Relaxed structures from a DFT study of these cases:
- a Si dangling bond (backed by three Si, a centre of the Pb family) with added Cl near the interface of Si2N2O on Si(001)
- a Si dangling bond (backed by three Si, a centre of the Pb family) near the interface of Si2N2O on Si(001)

They can include metastable forms and reference structures, such as a clean host or a free molecule. Learned potentials proposed many of the starting structures, and made any amorphous part.

A periodic cell (ClH7N50O25Si161), relaxed in r2SCAN:
244
Lattice="11.5491 0 0 0 11.5491 0 -0.0578 0.2343 28.0609" pbc="T T T"
O 7.35 7.47 0.107
N 11.322 0.227 0.174
N 3.497 3.333 0.359
Si 9.488 3.91 0.719
Si 6.535 11.482 0.679
Si 1.377 0.332 0.895
Si 5.097 3.699 0.92
Si 5.886 7.627 0.867
Si 1.362 7.767 0.908
Si 9.697 0.097 0.989
Si 10.476 7.807 0.99
Si 2.071 4.024 1.138
Si 1.899 9.808 2.036
Si 5.814 1.812 2.105
Si 9.621 5.871 2.076
Si 5.961 9.642 2.1
Si 9.525 2.064 2.249
Si 5.583 5.708 2.187
Si 9.756 9.673 2.252
Si 1.67 2.088 2.41
Si 1.921 5.981 2.364
Si 7.644 5.817 3.443
Si 3.898 9.76 3.376
Si 3.807 1.921 3.482
Si 7.625 1.994 3.588
Si 11.473 5.778 3.595
Si 7.786 9.619 3.568
Si 0.094 9.75 3.613
Si 11.359 2.046 3.739
Si 3.825 5.931 3.689
Si 3.832 0.05 4.88
Si 3.835 3.885 4.866
Si 7.674 3.942 4.893
Si 7.685 7.706 4.91
Si 11.536 7.768 4.912
Si 3.869 7.9 4.911
Si 7.702 11.586 4.904
Si 11.515 0.08 5.006
Si 11.478 3.951 5.044
Si 5.763 0.069 6.248
Si 5.747 3.945 6.245
Si 1.929 0.078 6.289
Si 9.583 0.054 6.327
Si 1.93 3.9 6.265
Si 9.545 3.943 6.333
Si 1.927 7.791 6.266
Si 5.772 7.809 6.295
Si 9.608 7.755 6.292
Si 1.928 2.004 7.645
Si 5.769 2.017 7.602
Si 1.944 5.833 7.604
Si 5.742 5.849 7.632
Si 1.904 9.706 7.648
Si 9.588 2.002 7.659
Si 9.594 5.847 7.684
Si 5.772 9.734 7.654
Si 9.584 9.684 7.675
Si -0.013 2.009 8.99
Si 3.855 2.033 8.984
Si 7.666 2.016 9.007
Si 0.018 5.81 8.976
Si 3.828 5.827 9.005
Si 7.658 5.844 9.022
Si -0.013 9.701 9.012
Si 3.839 9.729 9.006
Si 7.669 9.733 9.045
Si 0.015 7.733 10.314
Si 3.839 7.77 10.313
Si 7.662 7.778 10.349
Si -0.01 0.103 10.357
Si 3.843 0.138 10.356
Si 7.67 0.129 10.4
Si 0.006 3.909 10.391
Si 3.828 3.915 10.407
Si 7.674 3.912 10.405
Si 9.628 7.739 11.634
Si 9.624 0.116 11.722
Si 1.921 0.181 11.716
Si 5.736 7.739 11.687
Si 1.935 7.789 11.674
Si 5.735 0.137 11.758
Si 1.907 3.913 11.806
Si 5.747 3.892 11.781
Si 9.625 3.904 11.757
Si 9.637 9.667 12.946
Si 5.697 9.684 12.968
Si 1.912 9.763 12.952
Si 5.777 5.833 13.093
Si 1.96 5.902 13.081
Si 9.601 5.868 13.058
Si 5.727 2.017 13.24
Si 9.67 1.993 13.172
Si 1.899 2.014 13.257
Si 7.666 9.536 14.183
Si 3.783 9.717 14.331
Si 0.008 9.861 14.285
Si -0.006 6.034 14.355
Si 7.739 1.928 14.509
Si 3.886 5.834 14.478
Si 7.698 5.779 14.468
Si 3.803 2 14.699
Si -0.023 2.062 14.691
Si 7.655 11.356 15.57
Si 3.787 7.822 15.711
Si 7.595 7.755 15.726
Si -0.007 8.025 15.661
Si 0.069 4.237 15.812
Si 7.802 3.867 15.893
Si 3.809 11.456 15.908
Si 3.848 4.04 16.041
Si 11.439 11.523 15.962
Si 9.554 8.258 16.884
Si 5.855 10.701 16.899
Si 1.866 7.888 17.079
Si 5.652 8.182 17.069
Si 5.895 3.668 17.247
Si 9.752 4.548 17.188
Si 9.34 11.117 17.16
Si 1.888 4.675 17.323
Si 1.842 11.125 17.262
O 9.166 0.971 18.004
N 1.714 6.327 18.024
N 1.916 9.462 17.983
N 9.089 9.598 18.049
N 6.053 2.196 18.291
Si 9.768 6.63 18.434
O 5.315 7.264 18.432
O 1.833 3.55 18.518
N 1.97 0.676 18.606
Cl 10.627 3.265 18.601
N 6.301 4.693 18.638
Si 6.154 0.491 18.744
N 8.256 7.164 19.072
Si 1.79 2.217 19.433
Si 5.493 5.978 19.435
Si 8.836 1.46 19.506
Si 6.613 3.265 19.538
Si 8.294 8.853 19.479
N 11.019 7.051 19.62
N 4.858 11.179 19.599
Si 3.328 0.325 19.734
Si 1.115 6.558 19.673
Si 1.655 9.453 19.687
N 7.478 0.477 19.903
H 7.917 6.667 19.891
O 6.811 9.375 19.937
N 8.193 3 20.014
N 4.104 5.14 20.02
O 0.075 9.653 20.024
N 3.397 2.006 20.058
N 2.101 7.908 20.341
O 10.087 1.11 20.486
N 2.514 10.62 20.617
Si 4.108 3.406 20.702
Si 10.843 8.399 20.718
N 1.317 5.317 20.781
O 6.281 6.474 20.832
Si 5.508 9.996 20.756
N 0.804 2.482 20.927
O 5.7 3.148 20.889
N 9.224 8.784 20.944
Si 2.978 5.473 21.248
N 4.721 8.575 21.438
Si 7.476 0.329 21.613
Si 10.842 2.038 21.591
Si 8.418 3.251 21.717
O 10.036 3.464 21.794
Si 1.312 3.903 21.782
Si 3.068 8.122 21.814
N 3.026 3.883 21.886
N 6.01 11.118 22.002
Si 5.905 7.44 22.112
H 7.701 4.431 22.179
O -0.031 8.182 22.183
Si 2.408 10.768 22.29
N 8.697 10.966 22.355
N 8.019 1.758 22.523
N 3.035 6.576 22.528
Si 8.678 9.285 22.488
N 7.16 8.471 22.749
O 3.596 11.713 22.749
O 1.058 11.411 22.848
N 2.58 9.248 22.992
Si 5.119 0.309 23.232
N 10.745 1.408 23.224
Si 9.128 0.705 23.422
N 5.155 2.022 23.388
H 6.037 2.517 23.425
N 0.789 4.252 23.438
N 5.37 6.377 23.468
H 6.766 8.831 23.621
Si 11.093 8.066 23.747
Si 0.802 1.073 23.898
O 7.935 6.064 23.871
N 10.521 6.491 23.938
N 9.73 9.118 23.92
N 2.189 2.113 23.965
Si 3.763 5.965 23.995
Si 3.863 2.596 24.306
N 3.484 4.305 24.444
Si 11.303 5.094 24.427
Si 6.514 5.959 24.616
Si 2.188 9.353 24.648
Si 1.877 3.667 24.666
Si 9.198 5.937 24.827
N 0.871 8.21 24.849
N 5.4 11.344 24.829
N 8.514 11.555 24.919
N 9.858 4.345 25.018
H 1.776 10.69 24.955
H 5.212 10.398 25.136
O 6.543 4.456 25.224
Si 9.201 10.024 25.289
N 3.201 6.776 25.415
O 0.561 0.706 25.463
O 3.452 9.29 25.739
O 6.422 7.099 25.785
N 0.656 5.531 25.877
Si 1.503 6.978 25.878
N 4.119 2.069 25.975
Si 5.407 0.964 26.079
O 8.07 9.18 26.113
N 6.852 1.945 26.151
O 8.908 6.675 26.248
N 9.784 1.732 26.329
N 1.622 3.237 26.337
O 10.408 10.48 26.292
Si 8.248 0.972 26.375
Si 9.751 3.426 26.448
Si 10.969 0.47 26.55
Si 6.866 3.614 26.6
Si 7.691 7.694 26.608
Si 3.545 7.937 26.653
Si 2.933 2.432 27.147
Si 0.787 4.418 27.258
N 8.359 3.877 27.368
N 1.983 7.669 27.394
O 5.436 11.65 27.47
O 5.774 4.237 27.577
H 10.016 8.183 27.639
N 10.779 3.978 27.697
O 4.708 8.022 27.737
O 2.401 1.011 27.792
N 8.134 0.281 28.012

A periodic cell (ClH7N50O25Si161), relaxed in r2SCAN:
244
Lattice="11.5491 0 0 0 11.5491 0 -0.0578 0.2343 28.0609" pbc="T T T"
O 7.36 7.457 0.098
N 11.326 0.233 0.168
N 3.504 3.333 0.356
Si 9.496 3.91 0.713
Si 6.543 11.484 0.673
Si 1.381 0.334 0.891
Si 5.105 3.698 0.917
Si 5.902 7.621 0.87
Si 1.37 7.763 0.906
Si 9.7 0.097 0.982
Si 10.48 7.803 0.99
Si 2.077 4.021 1.137
Si 1.897 9.807 2.035
Si 5.815 1.809 2.104
Si 9.62 5.866 2.078
Si 5.965 9.641 2.095
Si 9.523 2.062 2.246
Si 5.586 5.703 2.19
Si 9.755 9.672 2.247
Si 1.67 2.086 2.41
Si 1.92 5.976 2.366
Si 3.897 9.755 3.373
Si 3.805 1.916 3.483
Si 7.641 5.807 3.451
Si 7.622 1.99 3.59
Si 11.469 5.772 3.596
Si 7.784 9.617 3.569
Si 0.09 9.747 3.611
Si 11.355 2.042 3.737
Si 3.824 5.924 3.691
Si 3.822 0.043 4.882
Si 3.825 3.877 4.872
Si 7.659 3.932 4.905
Si 7.675 7.702 4.911
Si 11.525 7.764 4.911
Si 3.86 7.895 4.912
Si 7.691 11.582 4.909
Si 11.504 0.075 5.006
Si 11.465 3.944 5.048
Si 1.916 0.071 6.291
Si 5.748 0.061 6.257
Si 1.917 3.892 6.269
Si 5.728 3.93 6.263
Si 9.533 3.933 6.34
Si 9.596 7.749 6.293
Si 1.913 7.785 6.264
Si 5.76 7.802 6.298
Si 9.571 11.597 6.331
Si 5.738 1.999 7.628
Si 1.923 5.828 7.604
Si 5.72 5.844 7.64
Si 1.884 9.696 7.649
Si 1.904 1.994 7.651
Si 9.567 1.992 7.67
Si 9.575 5.841 7.687
Si 5.753 9.724 7.662
Si 9.567 9.677 7.678
Si 3.812 2.008 9.014
Si 7.644 2.003 9.021
Si 11.515 2 9.001
Si -0.002 5.803 8.979
Si 3.8 5.821 9.01
Si 7.638 5.837 9.026
Si 3.814 9.713 9.01
Si 11.516 9.69 9.018
Si 7.651 9.724 9.05
Si -0.01 7.723 10.322
Si 3.804 7.761 10.326
Si 3.785 0.099 10.386
Si 7.646 0.113 10.415
Si 11.512 0.089 10.366
Si -0.021 3.905 10.397
Si 3.79 3.91 10.413
Si 7.648 3.907 10.412
Si 7.639 7.77 10.355
Si 9.604 7.724 11.645
Si 9.605 0.105 11.737
Si 5.707 7.728 11.688
Si 1.9 7.773 11.695
Si 1.859 0.123 11.771
Si 5.696 0.128 11.758
Si 1.872 3.907 11.819
Si 5.711 3.89 11.776
Si 9.599 3.901 11.765
Si 9.61 9.649 12.958
Si 1.8 9.699 13.045
Si 5.64 9.676 12.964
Si 5.746 5.826 13.097
Si 1.914 5.896 13.107
Si 9.574 5.861 13.077
Si 5.694 2.016 13.227
Si 9.653 1.99 13.175
Si 1.878 1.998 13.254
Si 7.624 9.564 14.154
Si 3.731 9.716 14.339
Si 11.502 6.008 14.402
Si 11.431 9.734 14.442
Si 7.704 1.954 14.484
Si 3.854 5.831 14.484
Si 7.664 5.761 14.475
Si 3.781 2.012 14.696
Si -0.026 2.058 14.683
Si 7.629 11.385 15.531
Si 3.683 7.823 15.709
Si 7.471 7.777 15.667
Si 0.056 4.2 15.827
Si 7.848 3.858 15.904
Si 11.328 7.874 15.897
Si 3.785 11.471 15.899
Si 11.437 11.541 15.964
Si 3.849 4.045 16.052
Si 5.837 10.739 16.882
Si 5.555 8.227 17.028
Si 1.788 7.882 17.112
Si 9.24 8.211 17.116
Si 9.341 11.225 17.098
Si 5.925 3.683 17.231
Si 9.764 4.642 17.205
Si 1.888 4.682 17.333
Si 1.836 11.135 17.271
O 9.083 1.046 17.95
N 1.906 9.472 17.99
N 9.096 9.746 18.039
N 1.745 6.329 18.057
N 6.065 2.225 18.301
H 7.692 6.929 18.387
O 5.418 7.281 18.413
Cl 10.662 3.169 18.494
O 1.861 3.569 18.54
N 1.991 0.686 18.613
N 6.347 4.731 18.624
N 8.553 7.42 18.622
Si 6.178 0.518 18.736
Si 1.81 2.228 19.436
Si 5.523 5.994 19.441
Si 9.639 6.06 19.395
Si 8.856 1.488 19.484
Si 6.644 3.298 19.534
Si 8.351 9.011 19.465
N 11.065 7.143 19.629
N 4.888 11.194 19.593
Si 3.359 0.342 19.732
Si 1.137 6.592 19.691
Si 1.679 9.486 19.698
N 7.513 0.47 19.888
O 6.833 9.369 19.914
N 8.21 3.002 20.016
N 4.133 5.172 20.029
N 3.424 2.021 20.055
O 0.105 9.734 20.058
N 2.121 7.942 20.355
O 10.111 1.109 20.453
N 2.559 10.636 20.622
Si 4.13 3.422 20.699
Si 10.893 8.463 20.725
Si 5.528 10.007 20.747
N 1.326 5.336 20.787
O 6.371 6.524 20.775
N 0.83 2.486 20.928
O 5.725 3.186 20.884
N 9.235 8.76 20.915
Si 2.992 5.489 21.248
N 4.754 8.575 21.419
Si 7.509 0.335 21.598
Si 10.864 2.03 21.57
Si 8.449 3.264 21.712
O 10.067 3.454 21.791
Si 1.326 3.912 21.779
Si 3.101 8.139 21.818
N 3.042 3.898 21.877
N 6.042 11.123 21.994
Si 5.95 7.439 22.078
H 7.725 4.426 22.2
O -0.014 8.255 22.204
Si 2.449 10.782 22.295
N 8.733 10.961 22.33
N 8.05 1.756 22.508
N 3.049 6.592 22.528
Si 8.696 9.282 22.483
O 3.63 0.19 22.741
N 7.184 8.476 22.736
O 1.093 11.41 22.852
N 2.634 9.266 23.004
Si 5.155 0.323 23.225
N 10.77 1.397 23.205
Si 9.154 0.702 23.408
N 5.186 2.036 23.386
H 6.063 2.537 23.43
N 0.809 4.261 23.437
N 5.397 6.371 23.433
H 6.784 8.835 23.603
Si 11.113 8.087 23.761
Si 0.823 1.077 23.891
O 7.959 6.073 23.856
N 10.548 6.507 23.931
N 9.733 9.118 23.925
N 2.209 2.12 23.958
Si 3.787 5.973 23.985
Si 3.884 2.602 24.3
N 3.505 4.312 24.436
Si 11.326 5.106 24.424
Si 6.536 5.965 24.595
Si 1.898 3.674 24.66
Si 2.22 9.367 24.656
Si 9.22 5.952 24.814
N 5.424 11.352 24.821
N 0.896 8.228 24.854
N 8.525 11.561 24.904
N 9.878 4.36 25.011
H 1.812 10.705 24.964
H 5.238 10.405 25.125
O 6.56 4.468 25.217
Si 9.204 10.031 25.288
N 3.225 6.785 25.407
O 0.572 0.713 25.456
O 6.435 7.11 25.76
O 3.476 9.298 25.754
N 0.673 5.543 25.876
Si 1.526 6.986 25.875
N 4.13 2.072 25.97
Si 5.419 0.97 26.074
N 6.862 1.954 26.143
O 8.072 9.192 26.117
O 8.922 6.689 26.233
N 9.794 1.741 26.316
N 1.636 3.245 26.33
O 10.415 10.488 26.286
Si 8.258 0.981 26.363
Si 9.763 3.437 26.438
Si 10.978 0.478 26.542
Si 6.877 3.623 26.593
Si 7.697 7.699 26.599
Si 3.566 7.938 26.655
Si 2.942 2.434 27.141
Si 0.799 4.423 27.254
N 8.371 3.886 27.358
N 2.003 7.666 27.395
O 5.445 11.654 27.463
O 5.782 4.237 27.573
H 10.02 8.179 27.639
N 10.79 3.983 27.691
O 4.728 8.013 27.738
O 2.405 1.016 27.787
N 8.142 0.287 28

A periodic cell (ClH7N50O25Si161), relaxed in HSE06:
244
Lattice="11.5491 0 0 0 11.5491 0 -0.0578 0.2343 28.0609" pbc="T T T"
O 7.337 7.483 0.098
N 11.324 0.224 0.169
N 3.503 3.325 0.369
Si 9.502 3.91 0.728
Si 6.543 11.497 0.681
Si 1.377 0.33 0.894
Si 5.097 3.692 0.939
Si 5.878 7.632 0.861
Si 1.359 7.76 0.908
Si 9.702 0.101 0.982
Si 10.474 7.806 1.009
Si 2.078 4.018 1.141
Si 1.893 9.804 2.038
Si 5.82 1.811 2.123
Si 9.624 5.867 2.091
Si 5.96 9.649 2.095
Si 5.582 5.713 2.19
Si 9.533 2.062 2.253
Si 9.757 9.681 2.256
Si 1.673 2.084 2.412
Si 1.922 5.978 2.366
Si 7.643 5.818 3.448
Si 3.897 9.762 3.374
Si 3.808 1.918 3.487
Si 7.633 1.996 3.597
Si 11.476 5.777 3.6
Si 7.784 9.621 3.568
Si 0.094 9.75 3.617
Si 11.364 2.045 3.744
Si 3.825 5.933 3.693
Si 3.831 0.048 4.884
Si 3.837 3.884 4.866
Si 7.677 3.945 4.899
Si 7.685 7.708 4.911
Si 11.536 7.768 4.914
Si 3.868 7.904 4.912
Si 7.704 11.585 4.907
Si 11.518 0.079 5.01
Si 11.481 3.95 5.05
Si 5.763 0.069 6.25
Si 5.747 3.944 6.247
Si 1.93 0.077 6.293
Si 9.584 0.053 6.329
Si 1.934 3.899 6.268
Si 9.547 3.944 6.336
Si 1.927 7.792 6.268
Si 5.772 7.81 6.296
Si 9.608 7.755 6.293
Si 1.929 2.003 7.648
Si 5.769 2.016 7.604
Si 1.945 5.833 7.605
Si 5.741 5.85 7.632
Si 9.588 2.002 7.661
Si 9.594 5.848 7.687
Si 1.904 9.705 7.651
Si 5.772 9.734 7.656
Si 9.585 9.684 7.677
Si -0.013 2.009 8.991
Si 3.855 2.032 8.986
Si 7.665 2.015 9.008
Si 0.019 5.809 8.976
Si 3.828 5.826 9.005
Si 7.657 5.844 9.023
Si -0.013 9.7 9.014
Si 3.839 9.729 9.007
Si 7.669 9.732 9.045
Si 0.016 7.732 10.314
Si 3.838 7.77 10.312
Si 7.661 7.778 10.349
Si -0.01 0.102 10.358
Si 3.843 0.137 10.357
Si 7.67 0.128 10.4
Si 0.005 3.908 10.391
Si 3.827 3.914 10.407
Si 7.673 3.912 10.406
Si 9.628 7.738 11.632
Si 9.623 0.114 11.722
Si 1.92 0.18 11.716
Si 5.733 7.739 11.686
Si 1.935 7.787 11.673
Si 5.734 0.137 11.759
Si 1.906 3.911 11.806
Si 5.745 3.891 11.781
Si 9.624 3.903 11.757
Si 9.637 9.665 12.945
Si 1.911 9.761 12.95
Si 5.695 9.684 12.968
Si 5.774 5.834 13.091
Si 1.959 5.901 13.08
Si 9.599 5.867 13.056
Si 5.725 2.017 13.24
Si 9.669 1.992 13.171
Si 1.897 2.011 13.256
Si 7.665 9.535 14.178
Si 3.781 9.714 14.331
Si 0.008 9.859 14.283
Si -0.007 6.035 14.353
Si 7.738 1.928 14.508
Si 3.883 5.832 14.477
Si 7.694 5.781 14.462
Si 3.8 1.995 14.697
Si -0.025 2.058 14.691
Si 7.652 11.352 15.566
Si 3.782 7.821 15.712
Si 7.592 7.757 15.72
Si -0.01 8.025 15.661
Si 0.065 4.237 15.808
Si 7.797 3.871 15.887
Si 3.805 11.45 15.907
Si 3.843 4.035 16.036
Si 11.437 11.517 15.962
Si 9.547 8.255 16.883
Si 5.853 10.694 16.898
Si 1.862 7.886 17.082
Si 5.651 8.177 17.063
Si 5.892 3.661 17.246
Si 9.747 4.551 17.18
Si 9.335 11.108 17.155
Si 1.881 4.673 17.322
Si 1.842 11.118 17.267
O 9.158 0.952 18.007
N 1.71 6.324 18.022
N 1.914 9.458 17.986
N 9.088 9.593 18.041
N 6.052 2.192 18.285
Si 9.768 6.632 18.434
O 5.322 7.25 18.419
O 1.819 3.539 18.507
N 1.973 0.669 18.612
Cl 10.608 3.239 18.565
N 6.294 4.681 18.635
Si 6.154 0.49 18.743
N 8.259 7.168 19.073
Si 1.788 2.215 19.433
Si 5.491 5.97 19.429
Si 8.832 1.459 19.503
Si 6.608 3.255 19.535
Si 8.298 8.856 19.474
N 11.021 7.051 19.616
N 4.86 11.182 19.599
Si 3.329 0.323 19.735
Si 1.117 6.557 19.672
Si 1.661 9.449 19.691
N 7.471 0.483 19.905
H 7.908 6.673 19.886
O 6.817 9.384 19.933
N 8.191 2.999 20.007
N 4.103 5.132 20.015
O 0.085 9.648 20.033
N 3.392 2.006 20.055
N 2.105 7.903 20.34
O 10.082 1.114 20.483
N 2.526 10.613 20.621
Si 4.105 3.407 20.695
Si 10.845 8.395 20.715
N 1.322 5.317 20.779
O 6.271 6.473 20.824
Si 5.515 10.003 20.757
N 0.8 2.486 20.921
O 5.695 3.141 20.883
N 9.229 8.792 20.935
Si 2.98 5.474 21.243
N 4.726 8.581 21.437
Si 7.477 0.332 21.612
Si 10.838 2.041 21.585
Si 8.418 3.246 21.708
O 10.033 3.463 21.786
Si 1.315 3.901 21.782
Si 3.074 8.126 21.807
N 3.028 3.885 21.884
N 6.01 11.124 22.005
Si 5.904 7.44 22.106
H 7.7 4.423 22.173
O -0.044 8.164 22.182
Si 2.414 10.765 22.295
N 8.693 10.967 22.355
N 8.023 1.756 22.517
N 3.052 6.579 22.517
Si 8.679 9.286 22.48
N 7.164 8.467 22.738
O 1.071 11.424 22.842
O 3.601 11.7 22.77
N 2.573 9.242 22.99
Si 5.123 0.311 23.241
N 10.748 1.408 23.213
Si 9.133 0.706 23.415
N 5.153 2.023 23.396
H 6.03 2.521 23.418
N 0.785 4.253 23.435
N 5.375 6.381 23.468
H 6.771 8.825 23.608
Si 11.085 8.061 23.745
Si 0.805 1.082 23.892
O 7.937 6.055 23.876
N 9.729 9.121 23.913
N 2.186 2.127 23.965
Si 3.767 5.969 23.989
N 10.516 6.49 23.955
Si 3.857 2.6 24.307
N 3.482 4.312 24.441
Si 11.302 5.091 24.428
Si 6.518 5.973 24.622
Si 2.175 9.341 24.644
Si 1.876 3.683 24.672
Si 9.195 5.934 24.839
N 0.865 8.198 24.844
N 5.412 11.353 24.838
H 1.743 10.674 24.942
N 8.527 11.567 24.917
N 9.862 4.349 25.031
H 5.198 10.417 25.152
O 6.545 4.484 25.258
Si 9.207 10.033 25.281
N 3.2 6.787 25.405
O 0.559 0.707 25.452
O 3.432 9.295 25.743
O 6.426 7.13 25.77
N 0.68 5.509 25.864
Si 1.505 6.971 25.87
N 4.121 2.077 25.974
Si 5.418 0.983 26.077
O 8.086 9.188 26.112
N 6.864 1.959 26.15
N 9.792 1.737 26.334
N 1.631 3.232 26.341
O 8.897 6.677 26.253
O 10.412 10.485 26.285
Si 8.256 0.981 26.376
Si 10.972 0.472 26.544
Si 9.759 3.43 26.459
Si 6.878 3.623 26.615
Si 7.691 7.709 26.604
Si 3.534 7.942 26.651
Si 2.938 2.43 27.151
Si 0.798 4.411 27.258
N 8.373 3.877 27.382
N 1.973 7.659 27.39
O 5.446 11.679 27.474
O 5.792 4.221 27.608
N 10.789 3.984 27.702
O 4.693 8.018 27.737
H 10.008 8.172 27.66
O 2.402 1.013 27.797
N 8.14 0.293 28.012
